the reaction Ta(NH3)Cl4* → Ta(NH3)Cl3* + Cl* on N-terminated ε-TaN(10-11) was studied in RPBE//rev-vdW-DF2 (remark: the saddle is mainly another motion than the bond's breaking), where its barrier height from the adsorbed reactant to the transition state equals 0.23 eV.

the Cl adatom defect in free-standing monolayer MoTe2 (2H phase) was studied in hybrid DFT (HSE06) (remark: not checked against measurements), where its neutral defect formation energy referenced to Cl2 gas equals 0.22 eV.

The reaction HfI4 → HfI3* + I* at a full inhibitor layer of (dimethylamino)trimethylsilane (bound by SiMe3(NMe2) → SiC5H14N* + ½ H2; 1.9 per nm²) on clean Ru(0001) (1.57 nm² of surface per supercell) was studied in rev-vdW-DF2//r2SCAN+rVV10 (remark: not checked against measurements; other bonds change too; the inhibitors move aside, over an unknown barrier), where its reaction energy to the adsorbed products, relative to the separated reactants equals -3.18 eV.

The reaction Cd* + 2 F* + Hhfac(g) → Cd vacancy + CdF(hfac)(g) + HF(g) at a top Cd atom (originally bonded to 7 F) on (111) CdF2 (periodic surface cell, 1.50 nm² in area) was studied in HSE06-D3(BJ)//r2SCAN+rVV10 (remark: r2SCAN+rVV10 missed its lab check on which materials etch), where its overall reaction energy, normalized per atom removed equals 3.76 eV.

Within DFT (PBEsol), a single Ru adatom on Cu(100) with Ta in a quarter of its top layer (remark: not checked against measurements; the adatom is metastable, as it's lower once it enters or rearranges the surface; it may sink or react before it hops; the adatom is partly embedded, or the surface buckles under it; the added element's arrangement is assumed) is found to have a lowest hopping diffusion barrier of 0.790 eV and an exchange diffusion barrier with a surface atom of 0.464 eV.

Within HSE06 on r2SCAN geometries, an In atom (bonded to 5 O and 1 H; to 6 O without the defect; 2.06 Å from the defect) at an O vacancy holding one H (charge -1; as H on metal; the missing O was bonded to 2 In and 2 Zn; nearest metals Zn at 1.8 Å, In at 2.1 Å, Zn at 2.1 Å, In at 2.4 Å and Ga at 3.3 Å) in a-InGaZnO4 cooled at a rate of 270 × 10¹² K/s (remark: such values missed their lab check, which had only other elements; a learned potential made the glass; it may ionize in a larger cell; metals trap two of the electrons, and in HSE06 such forms are almost never as stable as charge +1) is found to have a ¹¹⁵In C_Q of 284 MHz.

the reaction SiFI* → SiI* + F* on Si-terminated IrSi(011) (axes b < a < c) was studied in harmonic transition-state theory on optB88-vdW//rev-vdW-DF2 (remark: the same calculation in rev-vdW-DF2 missed its lab check on barriers), where its base-10 logarithm of the forward reaction rate constant in s⁻¹ at 200 °C equals 7.3, its base-10 logarithm of the forward reaction rate constant in s⁻¹ at 300 °C equals 8.2 and its base-10 logarithm of the forward reaction rate constant in s⁻¹ at 400 °C equals 8.9.

Within HSE06+D3(BJ)//r2SCAN+rVV10, a 2-atom Ru cluster on α-cristobalite SiO2(101) with 4.9 F per nm² (lowest form found, unreacted with the surface) (remark: the same calculation in r2SCAN+rVV10 missed its lab check; rests on an intact structure that is metastable against reacting with the surface) is found to have an energy gain per atom on clustering of isolated adatoms (positive if clustering is favourable) of 0.97 eV, an E_(N−1) + E_1 − E_N (adsorbed clusters and isolated adatom) of 1.93 eV and an E_bind per atom, free-atom reference (positive = stable) of 1.25 eV.

The Ni_{i} defect in β-CSi (charge state q = 0) was studied in DFT (PBEsol), where its Ni self-force constant (same in all directions) equals 13.7 eV/Å².

Within transition-state theory on rev-vdW-DF2//r2SCAN+rVV10, WCl5 adsorbed on amorphous Al2O3 surface bearing 7.2 OH groups per nm² (1.11 nm² periodic slab, gas held at 10 Pa) (remark: not checked against measurements; includes a surface proton's move; one patch of a glass that a learned potential made; the adsorbed molecule has a nearly broken bond; the slab has a lower form) is found to have a log10 of the equilibrium fractional coverage by the intact molecule at 250 °C, ignoring reactions of 0.0.

defect complex of an oxygen vacancy and an added fluorine atom near the a-Al2O3/a-InGaZnO4 heterointerface (0.2 angstroms inside the InGaZnO4 (amorphous) from interface 1) was studied in hybrid DFT (HSE06) (remark: one site in one model), where its net spin polarization N↑ − N↓ in charge state +1 equals 0.00 Bohr magnetons, its nearest-neighbor distance of the F atom, to Ga, charge state +1 equals 1.871 Å and its IAO charge on the fluorine atom (q = +1) equals -0.55 e.

Within PBEsol on HSE06 geometries, the V_{O} defect in monoclinic HfO4Zr (Pc) (polar orthorhombic phase, Hf and Zr in alternate (001) planes, charge -1, spin 1/2, on the O site with 2 Hf and 2 Zr at a mean 2.19 Å, about C1 symmetry, nucleus: Zr with 6 O at 2.10 to 2.42 Å, with the most spin) is found to have a Voronoi spin population of the atom of 0.262 electrons.

Within LAK ΔSCF on r2SCAN geometries, a Zr atom (bonded to 5 O at 2.11 to 2.31 Å and 1 W at 3.58 Å; 2.1 Å into the orthorhombic Hf0.5Zr0.5O2 from the electrode's outer plane that the polarization points away from) in a stack of slab of orthorhombic Hf0.5Zr0.5O2 between the (001) faces of two tungsten electrodes (remark: atoms' shifts narrowly missed their lab check; one small model of the interface; a final state screened by an electron from the metal, up to 1 eV under the poorly screened one; the oxide's binding energies are probably too high) is found to have a Zr 3d core-level shift relative to the free ZrF4 molecule (solid BE from E_F, molecular BE from E_vac) of -10.21 eV.

Within r2SCAN+rVV10, the reaction GeH3* + H* → GeH2* + H2(g) (elimination from an adsorbed fragment; the group's H leaves with the other site's H) at two bonded surface atoms (Ge-GeH3 and Ge-H) on otherwise H-covered Si(110) (1.25 nm² cell) (remark: not checked against measurements; may be too high, as the path was followed without spin) is found to have a reaction barrier of 1.99 eV.

Within r2SCAN+rVV10 on rescaled rev-vdW-DF2 geometries, a single titanium atom substituted into the platinum lattice 4.6 Å beneath the (111) face (remark: the same calculation in rev-vdW-DF2 missed its lab check on pure metals) is found to have a substitution energy of Ti for Pt relative to bulk Ti and bulk Pt of -4.29 eV.

Within r2SCAN+rVV10//rev-vdW-DF2, dissociation of surface-bound cyclo[CH(CH2CH3)CH2CH2CH2CH2] into cyclo[C(CH2CH3)CH2CH2CH2CH2]* and H* on NiSi2(111) terminated by Si (remark: the same calculation in rev-vdW-DF2 missed its lab check) is found to have a barrier height from the adsorbed reactant to the transition state of 1.54 eV and a transition-state energy referenced to the vapour-phase reactant of 1.00 eV.

the Σ27 (552)[1-10] symmetric tilt grain boundary in fcc Ir was studied in LAK + Landauer transport (remark: the same calculation in r2SCAN missed its lab check), where its ASR (area-specific resistance) equals 0.686 fΩ m², its R̄ equals 57.2 % and its specific Landauer conductance (per unit area) equals 0.8334 ×10¹⁵ S/m².

Bis(cyclopentadienyl)dihydridomolybdenum adsorbed on AlN(0001) with θ(NH2) = 0.75 and θ(NH3) = 0.25 per top-layer Al atom (1.00 nm² of surface per supercell) was studied in transition-state theory on HSE06-D3(BJ)//r2SCAN+rVV10 (remark: not checked against measurements; the polar slab has an unscreened field), where its Arrhenius parameter E_a of molecular desorption at 250 °C equals 0.63 eV, its log10 of the molecular desorption rate constant in s⁻¹ at 150 °C equals 9.4, its log10 of the molecular desorption rate constant in s⁻¹ at 250 °C equals 10.8, its log10 of the molecular desorption rate constant in s⁻¹ at 350 °C equals 11.8 and its log10 of the molecular desorption rate constant in s⁻¹ at 450 °C equals 12.5.

Within r2SCAN + T-matrix and Boltzmann transport, the Cd_{Mg} defect in MgO (charge state 0, defect concentration 1×10²⁰ cm⁻³, T = 300 K, within the RTA) (remark: this method missed its lab check) is found to have a 50% accumulation frequency of the lattice thermal conductivity of 6.8 THz and a phonon mean-free-path threshold below which 50% of heat conduction occurs of 24 nm.

the gas-phase ion-pair formation e⁻ + CHF2OCH3 → CHF2⁻ + OCH3⁺ (rearranged) + e⁻ (parent molecule: difluoromethyl methyl ether) was studied in CCSD(T)//ωB97X-D3(BJ) (remark: not checked against measurements), where its thermodynamic threshold energy at 0 K equals 10.78 eV.

tetragonal AlBaFGe (P4/nmm) (r2SCAN lattice parameters and atomic positions) was studied in hybrid DFT (HSE06) (remark: it may really have a gap in this method), where its Sharvin conductance per unit area through the (001) plane equals 0.00277 ×10¹⁵ S/m², its Sharvin conductance per unit area through the (100) plane equals 0.0907 ×10¹⁵ S/m², its Sharvin conductance per unit area through the (110) plane equals 0.0957 ×10¹⁵ S/m², its Sharvin conductance per unit area through the (101) plane equals 0.0834 ×10¹⁵ S/m² and its Sharvin conductance per unit area through the (111) plane equals 0.0916 ×10¹⁵ S/m².

tetragonal O2Zr (P4_2/nmc) (tetragonal structure, in shear on (011) along [100], other stresses relaxed) was studied in DFT (PBEsol), where its shear force per unit deformed area at 5.2% shear strain equals -0.16 GPa and its shear force per unit deformed area at 7% shear strain equals -3.09 GPa.

Within r2SCAN+rVV10, Si2Cl6 adsorbed on Si(100)-(2×1), with one H on each dimer atom (1.18 nm² cell) is found to have a change in surface dipole moment per simulation cell upon adsorption (positive when its positive end faces outward) of -0.03 e Å, a zero-point energy (ZPE) contribution to the adsorption energy of 0.01 eV and an adsorption entropy from harmonic vibrational frequencies at 250 °C and 1 bar of -177 J/(mol K).

Within hybrid DFT (HSE06), the C_{i} defect in monoclinic HfO2 (charge -1, spin 1/2, about C1 symmetry, nucleus: Hf with 7 O at 2.11 to 2.31 Å and 1 C at 2.17 Å, 2.17 Å from the atom with the most spin) (remark: this charge is never the stable one; the isotropic part lacks core polarization) is found to have a smallest-magnitude principal value of the ¹⁷⁷Hf hyperfine tensor of 3.38 MHz, a hafnium-177 hyperfine interaction tensor eigenvalue with the middle absolute value of 3.99 MHz and a ¹⁷⁷Hf A-tensor eigenvalue of largest magnitude of 11.1 MHz.